Relaxed structures from a DFT study of interstitial C near the interface of Al2O3 on 4H-SiC(0001)

They can include metastable forms and reference structures, such as a clean host or a free molecule. Learned potentials proposed many of the starting structures, and made any amorphous part.

A periodic cell (Al50C76H4O81Si75, charge -1, net moment 1 μB), relaxed in r2SCAN:
286
Lattice="11.0974 0 0 -0.4268 11.0892 0 0.2194 0.2714 24.2736" pbc="T T T"
C 8.16 0.836 0.15
C 10.29 3.117 0.215
C 7.271 3.784 0.205
C 4.243 4.472 0.202
C 6.386 6.709 0.157
C 0.403 8.225 0.214
C 5.535 9.713 0.205
C 0.009 0.121 0.32
C 5.149 1.559 0.339
C 8.622 8.939 0.281
C 2.601 10.477 0.307
C 2.198 2.339 0.373
C 1.243 5.27 0.379
C 9.408 6.018 0.426
C 3.388 7.508 0.479
Si 6.469 0.327 0.845
Si 8.57 2.565 0.79
Si 4.701 6.203 0.831
Si 6.826 8.434 0.755
Si 0.429 1.872 0.874
Si 5.574 3.314 0.853
Si 7.659 5.504 0.851
Si 1.652 7.028 0.946
Si 0.844 9.925 0.865
Si 8.959 10.711 0.89
Si 3.467 1.094 1.002
Si 2.596 4.075 0.985
Si 9.866 7.726 1.001
Si 3.907 9.228 0.977
Si 10.657 4.772 1.05
C 8.564 2.551 2.733
C 6.856 8.462 2.707
C 6.438 0.328 2.756
C 3.446 1.076 2.845
C 0.459 1.83 2.78
C 5.571 3.294 2.767
C 2.576 4.046 2.846
C 7.684 5.505 2.769
C 4.708 6.236 2.76
C 1.689 6.983 2.838
C 3.866 9.226 2.835
C 0.886 9.949 2.771
C 8.982 10.685 2.782
C 10.675 4.765 2.888
C 9.843 7.728 2.856
Si 1.723 0.582 3.419
Si 9.834 1.329 3.396
Si 6.861 2.058 3.381
Si 3.878 2.815 3.438
Si 8.952 4.266 3.425
Si 5.988 5.015 3.408
Si 3.007 5.774 3.436
Si 8.114 7.228 3.4
Si 5.156 7.96 3.388
Si 2.15 8.711 3.433
Si 10.267 9.462 3.423
Si 7.278 10.177 3.389
Si 4.315 10.935 3.442
Si 0.871 3.535 3.461
Si 0.009 6.494 3.489
C 1.729 0.571 5.311
C 9.839 1.319 5.3
C 6.853 2.047 5.29
C 3.871 2.796 5.325
C 0.879 3.527 5.341
C 8.972 4.265 5.32
C 5.995 5.009 5.306
C 3.012 5.755 5.328
C 8.123 7.227 5.303
C 5.149 7.961 5.295
C 2.157 8.704 5.324
C 10.272 9.453 5.313
C 7.278 10.174 5.291
C 4.299 10.925 5.323
C 0.017 6.485 5.359
Si 6.434 0.32 5.926
Si 3.44 1.065 5.933
Si 0.45 1.799 5.939
Si 8.551 2.541 5.932
Si 5.584 3.285 5.931
Si 2.589 4.026 5.949
Si 7.699 5.502 5.934
Si 4.723 6.241 5.938
Si 9.831 7.725 5.938
Si 6.849 8.454 5.931
Si 3.872 9.193 5.936
Si 0.88 9.934 5.941
Si 8.984 10.679 5.922
Si 10.685 4.755 5.954
Si 1.731 6.977 5.957
C 6.427 0.309 7.809
C 3.442 1.056 7.814
C 0.458 1.788 7.823
C 8.551 2.533 7.822
C 5.588 3.281 7.817
C 2.593 4.013 7.834
C 10.693 4.746 7.835
C 7.712 5.5 7.817
C 4.726 6.234 7.826
C 1.736 6.962 7.839
C 9.838 7.72 7.814
C 6.85 8.448 7.818
C 3.869 9.186 7.828
C 0.886 9.918 7.822
C 8.985 10.672 7.809
Si 8.122 0.801 8.445
Si 5.156 1.551 8.431
Si 10.263 3.012 8.444
Si 8.555 8.944 8.449
Si 10.702 11.145 8.441
Si 2.17 2.285 8.453
Si 7.29 3.789 8.465
Si 4.306 4.506 8.453
Si 1.306 5.233 8.469
Si 9.416 5.997 8.454
Si 6.436 6.722 8.467
Si 3.444 7.46 8.463
Si 0.45 8.189 8.457
Si 5.578 9.674 8.468
Si 2.59 10.423 8.455
C 8.106 0.787 10.339
C 5.158 1.554 10.298
C 10.255 2.99 10.321
C 4.309 4.492 10.348
C 9.435 6.004 10.324
C 0.462 8.169 10.347
C 8.554 8.942 10.325
C 10.71 11.122 10.323
C 2.18 2.28 10.359
C 7.302 3.8 10.381
C 1.307 5.208 10.373
C 6.443 6.711 10.351
C 3.437 7.449 10.357
C 5.572 9.662 10.372
C 2.593 10.424 10.353
Si 0.458 1.766 10.909
Si 8.541 2.507 10.903
Si 5.602 3.266 10.936
Si 8.982 10.657 10.915
Si 6.393 0.302 10.979
Si 3.471 1.06 10.953
Si 2.604 4.002 10.955
Si 10.666 4.728 10.953
Si 7.761 5.547 11.042
Si 4.742 6.225 10.959
Si 1.732 6.925 10.968
Si 9.838 7.723 10.964
Si 6.856 8.428 11.014
Si 3.864 9.17 10.959
Si 0.892 9.887 10.954
H 0.49 1.717 12.383
H 4.707 6.198 12.45
O 10.542 4.647 12.534
O 9.068 10.72 12.549
O 6.189 0.366 12.614
O 3.618 1.127 12.626
O 8.435 2.433 12.562
O 5.589 3.162 12.602
O 2.752 3.989 12.629
O 1.818 6.873 12.625
O 9.734 7.883 12.615
O 6.897 8.292 12.612
O 3.764 9.256 12.607
O 0.888 9.691 12.593
O 7.958 5.715 12.667
Al 4.259 10.824 13.491
Al 3.986 2.839 13.562
Al 8.091 7.401 13.569
Al 6.891 2.305 13.738
Al 9.344 4.043 13.673
Al 2.011 8.459 13.668
Al 10.157 9.408 13.687
Al 9.573 1.009 13.772
Al 2.571 5.382 13.944
O 10.332 2.58 14.148
O 10.486 11.085 14.421
O 7.963 0.985 14.594
O 5.116 1.849 14.617
O 7.721 3.726 14.571
O 8.69 8.878 14.617
O 2.715 10.091 14.597
O 3.966 4.338 14.685
O 2.878 7.055 14.72
O 0.467 8.72 14.73
O 2.054 1.65 14.825
O 1.266 4.517 14.937
Al 1.111 11.023 14.863
Al 0.725 2.763 15.054
O 9.748 5.16 15.055
O 5.166 10.389 15.11
O 7.638 6.771 15.25
Al 7.932 5.068 15.749
Al 6.687 11.126 15.76
Al 0.125 5.458 15.956
Al 3.831 9.543 16.047
Al 8.157 8.35 16.23
Al 4.749 1.313 16.257
Al 4.49 4.317 16.369
Al 2.817 7.098 16.491
Al 0.373 8.604 16.536
O 11.031 2.304 16.634
O 0.935 6.872 16.573
O 0.636 10.598 16.597
O 6.269 4.278 16.748
O 4.526 7.964 16.793
O 6.41 1.319 16.876
O 2.3 8.814 16.88
O 7.36 9.966 16.879
O 3.48 11.036 16.999
O 4.002 2.717 17.06
O 3.252 5.424 17.114
O 9.732 8.494 17.133
O 8.9 5.022 17.337
Al 0.286 0.85 17.569
O 0.375 4.642 17.577
Al 10.09 3.499 17.746
O 7.287 7.434 17.703
Al 6.882 2.848 17.752
Al 1.998 10.34 17.894
O 8.593 2.563 18.047
Al 5.612 7.748 18.181
Al 1.969 4.939 18.29
O 1.88 0.932 18.402
Al 8.576 6.407 18.375
Al 3.261 2.026 18.521
O 9.686 11.14 18.514
Al 7.088 10.304 18.649
O 0.552 9.167 18.72
Al 9.827 9.091 18.949
O 5.512 9.481 18.902
O 10.703 2.556 19.22
O 2.359 3.408 19.156
O 5.159 6.24 19.197
O 4.581 1.194 19.324
Al 9.21 1.393 19.389
O 6.185 3.362 19.372
O 9.751 7.224 19.392
O 7.444 0.792 19.481
O 2.125 6.134 19.529
O 2.837 9.855 19.477
O 8.131 9.3 19.599
O 7.989 5.538 19.783
Al 6.334 5.052 19.92
Al 4.412 10.543 19.852
Al 1.519 8.841 20.114
Al 1.026 2.832 20.206
Al 3.763 6.611 20.442
Al 5.901 1.944 20.542
Al 9.288 6.359 20.94
O 10.133 9.604 20.964
O 1.641 1.364 21.094
O 2.392 7.721 21.149
O 9.756 1.095 21.151
O 0.629 4.242 21.175
O 5.37 0.373 21.383
Al 1.498 5.937 21.415
C 5.077 7.797 21.376
Al 8.411 9.208 21.407
Al -0.182 11.23 21.52
O 4.47 2.704 21.568
O 3.282 5.309 21.573
O 4.574 9.157 21.561
O 10.96 6.97 21.651
O 8.063 7.45 21.689
O 1.206 9.692 21.718
O 7.343 2.396 21.783
O 6.327 5.135 21.759
O 9.211 4.799 22.024
O 7.307 10.469 22.016
Al 3.223 1.44 22.071
Al 2.841 9.109 22.335
Al 8.428 1.032 22.375
Al 6.506 6.91 22.412
Al 7.612 4.041 22.492
Al 5.631 10.28 22.532
Al 3.972 4.104 22.614
Al 10.959 8.575 22.553
Al 10.806 4.276 22.716
O 9.291 9.126 23.143
O 3.018 10.902 23.05
O 11.229 0.467 23.18
O 2.695 2.757 23.191
O 1.133 5.366 23.225
O 3.342 7.839 23.36
H 5.373 1.84 23.517
H 9.681 6.343 23.613

A periodic cell (Al50C76H4O81Si75, charge -1, net moment 1 μB), relaxed in r2SCAN:
286
Lattice="11.0974 0 0 -0.4268 11.0892 0 0.2194 0.2714 24.2736" pbc="T T T"
C 8.182 0.824 0.144
C 6.436 6.702 0.139
C 10.328 3.116 0.2
C 7.313 3.769 0.196
C 4.282 4.469 0.166
C 0.429 8.257 0.161
C 0.034 0.102 0.294
C 5.173 1.549 0.341
C 8.64 8.933 0.275
C 5.582 9.697 0.266
C 2.222 2.367 0.359
C 1.282 5.288 0.357
C 9.447 6.016 0.401
C 3.453 7.58 0.359
C 2.572 10.522 0.379
Si 6.492 0.31 0.84
Si 0.458 1.864 0.844
Si 8.607 2.55 0.782
Si 5.608 3.305 0.841
Si 7.704 5.492 0.844
Si 4.732 6.22 0.763
Si 1.696 7.066 0.84
Si 6.861 8.434 0.792
Si 0.858 9.933 0.91
Si 8.984 10.705 0.878
Si 3.488 1.117 1.018
Si 2.632 4.091 0.969
Si 10.696 4.777 1.031
Si 9.901 7.733 0.969
Si 3.92 9.267 0.971
C 8.596 2.552 2.723
C 4.728 6.253 2.709
C 6.887 8.456 2.722
C 6.464 0.337 2.757
C 0.483 1.824 2.757
C 5.597 3.301 2.754
C 2.607 4.056 2.828
C 7.716 5.506 2.755
C 1.746 7.005 2.761
C 9.876 7.731 2.831
C 3.884 9.252 2.835
C 0.894 9.948 2.798
C 9.004 10.684 2.774
C 3.467 1.098 2.856
C 10.709 4.77 2.866
Si 1.746 0.586 3.421
Si 9.86 1.327 3.387
Si 6.888 2.062 3.375
Si 3.904 2.827 3.438
Si 0.901 3.535 3.441
Si 8.985 4.268 3.412
Si 6.011 5.027 3.382
Si 3.036 5.787 3.403
Si 0.055 6.506 3.447
Si 8.148 7.228 3.395
Si 5.172 7.975 3.374
Si 2.179 8.723 3.426
Si 10.284 9.462 3.427
Si 7.3 10.183 3.388
Si 4.34 10.952 3.444
C 1.749 0.577 5.311
C 9.861 1.322 5.293
C 6.875 2.056 5.285
C 3.893 2.806 5.323
C 0.903 3.529 5.324
C 8.997 4.27 5.307
C 6.014 5.019 5.287
C 3.034 5.764 5.304
C 0.051 6.492 5.328
C 8.151 7.228 5.295
C 5.168 7.967 5.284
C 2.178 8.707 5.318
C 10.287 9.456 5.313
C 7.298 10.18 5.29
C 4.319 10.936 5.325
Si 6.454 0.328 5.925
Si 3.459 1.074 5.934
Si 0.471 1.804 5.935
Si 8.573 2.546 5.926
Si 5.605 3.295 5.925
Si 2.61 4.035 5.938
Si 10.712 4.762 5.936
Si 7.721 5.506 5.923
Si 4.742 6.248 5.927
Si 1.756 6.983 5.947
Si 9.857 7.726 5.928
Si 6.87 8.458 5.923
Si 3.891 9.2 5.931
Si 0.898 9.938 5.936
Si 9.002 10.684 5.922
C 6.443 0.316 7.809
C 3.457 1.063 7.816
C 0.474 1.794 7.819
C 8.566 2.538 7.817
C 5.603 3.288 7.814
C 2.608 4.021 7.827
C 10.712 4.752 7.821
C 7.728 5.503 7.808
C 4.74 6.239 7.818
C 1.754 6.965 7.832
C 9.858 7.72 7.805
C 6.866 8.452 7.811
C 3.886 9.192 7.825
C 0.902 9.923 7.818
C 9.001 10.678 7.808
Si 8.137 0.806 8.446
Si 5.17 1.556 8.433
Si 10.278 3.018 8.437
Si 9.433 5.998 8.446
Si 8.572 8.947 8.441
Si 10.718 11.15 8.44
Si 2.184 2.293 8.452
Si 7.304 3.793 8.463
Si 4.32 4.512 8.451
Si 1.321 5.239 8.467
Si 6.451 6.725 8.459
Si 3.46 7.465 8.462
Si 0.467 8.193 8.451
Si 5.593 9.68 8.466
Si 2.604 10.428 8.456
C 8.114 0.791 10.342
C 5.167 1.558 10.304
C 10.265 2.995 10.313
C 9.446 6.003 10.318
C 6.455 6.714 10.342
C 0.473 8.172 10.338
C 8.567 8.944 10.317
C 10.722 11.127 10.323
C 2.19 2.288 10.36
C 7.308 3.802 10.381
C 4.319 4.497 10.35
C 1.317 5.213 10.376
C 3.449 7.454 10.358
C 5.583 9.667 10.373
C 2.603 10.427 10.356
Si 0.466 1.772 10.909
Si 8.552 2.512 10.9
Si 5.607 3.269 10.944
Si 8.993 10.659 10.912
Si 6.399 0.305 10.989
Si 3.476 1.064 10.957
Si 2.614 4.009 10.961
Si 10.675 4.729 10.956
Si 7.771 5.548 11.037
Si 4.755 6.231 10.958
Si 1.741 6.932 10.972
Si 9.851 7.724 10.954
Si 6.869 8.43 11.007
Si 3.875 9.175 10.967
Si 0.901 9.887 10.958
H 0.491 1.731 12.384
H 4.729 6.204 12.448
O 10.543 4.629 12.536
O 9.071 10.716 12.546
O 6.181 0.374 12.626
O 3.606 1.131 12.63
O 8.443 2.445 12.56
O 5.582 3.157 12.616
O 2.763 3.993 12.64
O 1.813 6.886 12.626
O 9.745 7.873 12.602
O 6.909 8.29 12.604
O 3.776 9.264 12.614
O 0.887 9.681 12.597
O 7.962 5.709 12.664
Al 4.242 10.826 13.524
Al 3.977 2.821 13.581
Al 8.097 7.394 13.564
Al 6.886 2.286 13.724
Al 9.337 4.025 13.673
Al 2.008 8.448 13.688
Al 10.165 9.392 13.684
Al 9.573 0.99 13.782
Al 2.554 5.343 13.978
O 10.319 2.564 14.177
O 10.482 11.068 14.428
O 7.95 0.982 14.578
O 5.083 1.804 14.63
O 7.703 3.71 14.573
O 8.704 8.845 14.604
O 2.717 10.082 14.612
O 2.868 7.005 14.733
O 0.461 8.716 14.746
O 3.921 4.286 14.75
O 2.037 1.62 14.872
Al 1.1 10.988 14.901
O 1.239 4.482 14.96
Al 0.708 2.729 15.093
O 9.722 5.158 15.05
O 7.606 6.772 15.248
O 5.152 10.368 15.159
Al 7.899 5.071 15.726
Al 6.686 11.118 15.748
Al 0.095 5.429 15.965
Al 3.828 9.526 16.124
Al 8.14 8.346 16.221
Al 4.721 1.274 16.279
Al 4.427 4.291 16.445
Al 2.803 7.075 16.503
O 0.916 6.833 16.581
Al 0.335 8.557 16.561
O 0.582 10.581 16.633
O 11.008 2.282 16.68
O 6.222 4.276 16.738
O 2.252 8.792 16.82
O 7.507 10.021 16.814
O 6.402 1.3 16.879
O 4.464 7.901 16.885
O 3.402 11.039 17.033
O 9.692 8.429 17.14
O 4.027 2.666 17.163
O 3.192 5.409 17.201
O 8.833 4.988 17.323
Al 0.257 0.822 17.605
O 0.314 4.631 17.603
Al 6.87 2.856 17.683
O 7.222 7.428 17.732
Al 10.041 3.485 17.761
Al 1.917 10.258 17.921
O 8.556 2.527 18.063
Al 5.57 7.807 18.31
Al 1.871 5.019 18.366
Al 8.519 6.386 18.361
O 5.506 9.735 18.444
O 1.85 0.883 18.485
Al 3.267 1.956 18.613
Al 7.13 10.375 18.562
O 9.633 11.151 18.563
O 0.509 9.049 18.692
Al 9.795 9.026 18.981
O 2.344 3.424 19.173
O 10.638 2.587 19.277
O 6.16 3.309 19.323
O 5.162 6.114 19.329
O 2.819 9.539 19.313
Al 9.185 1.412 19.45
O 9.722 7.178 19.373
O 4.573 1.029 19.508
O 1.755 6.36 19.532
O 7.388 0.806 19.561
O 8.044 9.281 19.578
Al 4.358 10.257 19.694
O 8.017 5.455 19.778
Al 6.368 4.965 19.925
Al 1.593 8.314 19.915
Al 1 2.834 20.198
O 5.043 8.329 20.222
Al 5.978 1.905 20.426
Al 4.14 6.717 20.747
Al 9.368 6.292 20.904
O 10.038 9.566 20.948
O 1.565 1.376 21.106
O 9.707 1.049 21.193
O 0.689 4.255 21.171
O 2.661 7.68 21.265
Al 1.578 5.936 21.416
Al 8.322 9.164 21.397
O 3.397 5.266 21.5
C 5.538 7.987 21.505
O 1.187 9.582 21.501
O 4.297 10.371 21.494
Al -0.216 11.167 21.463
O 4.525 2.483 21.614
O -0.052 6.984 21.602
O 8.163 7.352 21.679
O 7.299 2.307 21.773
O 6.384 4.994 21.775
O 9.264 4.731 22.003
O 7.163 10.424 21.995
Al 3.081 1.43 22.121
Al 2.83 9.403 22.178
Al 8.348 0.923 22.389
Al 6.672 6.735 22.428
Al 7.681 3.932 22.493
Al 10.958 8.623 22.471
Al 4.048 4.025 22.584
Al 5.603 9.686 22.592
Al 10.868 4.264 22.709
O 9.239 9.093 23.126
O 2.679 2.827 23.165
O 1.201 5.368 23.2
O 2.679 11.03 23.16
O 10.855 11.338 23.154
O 3.794 8.473 23.309
H 5.378 1.791 23.52
H 9.716 6.34 23.587

A periodic cell (Al50C76H4O81Si75, charge -1, net moment 1 μB), relaxed in r2SCAN:
286
Lattice="11.0974 0 0 -0.4268 11.0892 0 0.2194 0.2714 24.2736" pbc="T T T"
C 8.16 0.82 0.149
C 6.418 6.711 0.127
C 7.284 3.772 0.217
C 4.255 4.482 0.189
C 0.411 8.238 0.164
C 5.558 9.687 0.207
C 0.006 0.164 0.3
C 5.154 1.562 0.347
C 10.297 3.128 0.254
C 3.444 7.591 0.298
C 8.641 8.96 0.264
C 2.589 10.54 0.329
C 2.198 2.38 0.392
C 1.253 5.286 0.448
C 9.425 6.016 0.417
Si 6.468 0.307 0.816
Si 8.58 2.549 0.8
Si 7.683 5.497 0.849
Si 4.714 6.233 0.759
Si 1.687 7.078 0.85
Si 6.853 8.448 0.762
Si 0.844 9.954 0.83
Si 0.437 1.889 0.901
Si 5.583 3.312 0.859
Si 8.972 10.722 0.893
Si 3.473 1.126 1.022
Si 2.616 4.096 1.012
Si 9.887 7.738 0.963
Si 3.91 9.274 0.951
Si 10.661 4.782 1.082
C 6.447 0.338 2.744
C 8.575 2.559 2.738
C 4.716 6.267 2.707
C 6.88 8.47 2.703
C 0.472 1.853 2.797
C 5.58 3.311 2.767
C 7.699 5.517 2.76
C 1.741 7.023 2.766
C 9.862 7.746 2.827
C 3.875 9.256 2.816
C 0.886 9.973 2.751
C 8.995 10.702 2.783
C 3.454 1.109 2.86
C 2.596 4.069 2.861
C 10.686 4.785 2.906
Si 1.733 0.6 3.419
Si 9.847 1.342 3.402
Si 6.87 2.066 3.376
Si 8.963 4.277 3.429
Si 5.997 5.038 3.386
Si 3.029 5.805 3.414
Si 8.137 7.241 3.391
Si 5.166 7.987 3.364
Si 2.165 8.744 3.409
Si 10.28 9.479 3.411
Si 7.29 10.194 3.382
Si 4.327 10.958 3.435
Si 3.891 2.836 3.453
Si 0.888 3.556 3.472
Si 0.043 6.524 3.453
C 1.742 0.588 5.31
C 9.852 1.336 5.303
C 6.865 2.064 5.287
C 3.885 2.817 5.334
C 0.896 3.546 5.346
C 8.984 4.281 5.32
C 6.005 5.032 5.29
C 3.028 5.781 5.311
C 0.045 6.509 5.332
C 8.143 7.241 5.293
C 5.163 7.98 5.277
C 2.17 8.725 5.306
C 10.285 9.47 5.303
C 7.291 10.191 5.285
C 4.312 10.945 5.318
Si 6.446 0.336 5.921
Si 3.453 1.083 5.932
Si 0.465 1.816 5.939
Si 8.562 2.557 5.931
Si 5.598 3.306 5.928
Si 2.605 4.051 5.948
Si 10.703 4.779 5.944
Si 7.711 5.52 5.928
Si 4.736 6.263 5.928
Si 1.75 7.001 5.947
Si 9.851 7.742 5.925
Si 6.864 8.47 5.92
Si 3.885 9.212 5.923
Si 0.893 9.951 5.932
Si 8.997 10.694 5.917
C 6.44 0.326 7.805
C 3.455 1.075 7.813
C 0.473 1.806 7.821
C 8.564 2.549 7.821
C 5.603 3.3 7.816
C 2.608 4.036 7.834
C 10.708 4.768 7.827
C 7.724 5.516 7.813
C 4.738 6.252 7.82
C 1.75 6.981 7.833
C 9.854 7.734 7.803
C 6.862 8.464 7.809
C 3.884 9.203 7.818
C 0.899 9.936 7.813
C 9 10.686 7.803
Si 8.136 0.815 8.439
Si 5.17 1.568 8.427
Si 10.278 3.032 8.436
Si 9.431 6.013 8.449
Si 0.464 8.209 8.449
Si 8.569 8.957 8.439
Si 2.603 10.438 8.448
Si 10.716 11.162 8.435
Si 2.183 2.306 8.451
Si 7.303 3.804 8.466
Si 4.321 4.525 8.455
Si 1.319 5.254 8.472
Si 6.448 6.739 8.46
Si 3.458 7.479 8.46
Si 5.591 9.692 8.463
C 8.121 0.798 10.333
C 5.171 1.568 10.296
C 10.271 3.007 10.311
C 9.448 6.015 10.32
C 6.455 6.727 10.342
C 0.472 8.192 10.336
C 8.567 8.953 10.315
C 2.605 10.439 10.345
C 10.723 11.14 10.318
C 2.193 2.301 10.358
C 7.315 3.809 10.387
C 4.325 4.508 10.355
C 1.319 5.227 10.383
C 3.452 7.469 10.354
C 5.587 9.681 10.373
Si 3.48 1.072 10.942
Si 0.47 1.783 10.904
Si 8.563 2.516 10.892
Si 5.613 3.275 10.945
Si 8.997 10.665 10.906
Si 6.408 0.32 10.977
Si 2.62 4.021 10.964
Si 10.676 4.74 10.96
Si 7.771 5.56 11.036
Si 4.755 6.244 10.958
Si 1.742 6.954 10.967
Si 9.853 7.736 10.953
Si 6.871 8.441 11.009
Si 3.878 9.191 10.961
Si 0.905 9.907 10.953
H 0.491 1.739 12.379
H 4.727 6.219 12.449
O 10.535 4.628 12.54
O 9.081 10.71 12.541
O 6.215 0.41 12.621
O 3.615 1.133 12.611
O 8.476 2.418 12.553
O 5.598 3.137 12.617
O 2.784 3.993 12.643
O 1.81 6.931 12.613
O 9.752 7.881 12.602
O 6.915 8.305 12.607
O 3.781 9.288 12.609
O 0.908 9.726 12.595
O 7.952 5.726 12.658
Al 4.272 10.864 13.535
Al 3.994 2.789 13.568
Al 8.093 7.386 13.562
Al 6.915 2.244 13.69
Al 9.358 3.993 13.683
Al 2.056 8.467 13.651
Al 10.158 9.391 13.68
Al 9.584 0.984 13.775
Al 2.63 5.309 14.005
O 10.342 2.545 14.19
O 10.469 11.056 14.441
O 7.722 3.683 14.545
O 7.968 0.96 14.581
O 5.059 1.716 14.615
O 8.71 8.833 14.613
O 2.754 10.091 14.614
O 3.99 4.234 14.736
O 2.943 7.011 14.693
O 0.499 8.749 14.725
O 2.049 1.582 14.844
O 1.278 4.463 14.943
Al 1.101 10.947 14.851
Al 0.744 2.709 15.083
O 9.739 5.109 15.077
O 5.204 10.317 15.129
O 7.64 6.734 15.238
Al 7.909 5.027 15.732
Al 6.71 11.086 15.748
Al 0.13 5.423 15.928
Al 3.868 9.51 16.078
Al 8.167 8.31 16.229
Al 4.739 1.27 16.296
Al 4.509 4.266 16.441
O 0.956 6.832 16.514
Al 2.863 7.076 16.46
Al 0.356 8.545 16.535
O 0.615 10.564 16.613
O 11.099 2.297 16.7
O 6.294 4.213 16.707
O 2.291 8.777 16.796
O 7.488 9.984 16.846
O 6.418 1.268 16.875
O 4.527 7.951 16.91
O 3.208 5.373 17.007
O 9.726 8.409 17.14
O 3.492 10.992 17.06
O 4.038 2.656 17.172
O 8.831 4.943 17.361
Al 0.291 0.802 17.579
O 0.34 4.661 17.584
Al 6.962 2.808 17.668
O 7.262 7.415 17.687
Al 10.076 3.485 17.75
Al 1.955 10.27 17.858
O 8.644 2.433 17.955
Al 1.962 4.956 18.204
Al 5.685 7.977 18.323
Al 8.492 6.343 18.384
O 1.899 0.869 18.452
O 9.669 11.164 18.543
Al 3.253 2.009 18.638
O 0.552 8.961 18.643
Al 7.228 10.394 18.604
O 5.581 9.768 18.651
Al 9.852 8.927 19.01
O 2.303 3.451 19.158
O 4.755 5.199 19.204
O 2.196 6.411 19.241
O 10.612 2.669 19.327
O 6.393 3.204 19.335
O 2.834 9.543 19.271
Al 9.237 1.414 19.441
O 9.76 7.073 19.379
O 4.571 1.1 19.542
O 7.455 0.802 19.581
Al 1.773 8.149 19.614
O 8.105 9.226 19.559
Al 4.293 10.404 19.619
O 7.889 5.524 19.812
Al 6.281 4.874 19.927
Al 0.971 2.934 20.247
Al 3.79 6.209 20.235
C 5.21 7.507 20.26
Al 6.046 1.9 20.449
Al 9.323 6.248 20.939
O 10.095 9.49 20.906
O 1.572 1.46 21.09
O 9.692 0.976 21.173
O 0.63 4.354 21.212
O 2.222 7.728 21.284
Al 8.359 9.155 21.383
O 4.28 10.124 21.354
O 5.81 8.011 21.495
O 4.5 2.55 21.621
O 3.178 5.286 21.613
Al -0.187 11.189 21.554
Al 1.464 6.034 21.711
O 10.913 6.902 21.719
O 7.27 2.264 21.829
O 6.322 5.025 21.808
O 8.214 7.36 21.758
O 1.089 9.878 21.863
O 9.189 4.673 22.008
O 7.123 10.352 21.978
Al 3.051 1.503 22.141
Al 2.754 9.369 22.142
Al 8.346 0.863 22.397
Al 6.7 6.745 22.421
Al 7.609 3.912 22.525
Al 10.964 8.609 22.451
Al 5.533 9.566 22.515
Al 3.996 4.067 22.615
Al 10.788 4.243 22.754
O 9.292 9.236 23.112
O 2.903 11.098 23.121
O 11.168 0.678 23.181
O 2.635 2.868 23.2
O 3.813 8.392 23.192
O 1.121 5.339 23.32
H 5.348 1.816 23.528
H 9.712 6.331 23.604
